First-principles data

Pt2SnZrS8 (space group C2/m, monoclinic) was studied in r2SCAN, where its volume equals 21.9 Å³/atom.

Within MEAM (force field), Ni3Co5 (space group Cmmm, orthorhombic) is found to have a volume of 11.0 Å³/atom.